Calculated properties

crystal, symmetry, system, functional, mean electron mass [m_e]
Ga2B3N5, "Cm, No. 8", +1.5% biaxial strain in the (010) plane, DFT-r2SCAN, 0.44
Na3BiAs6Se12, "P-3, No. 147", -, DFT-HSE06, 0.30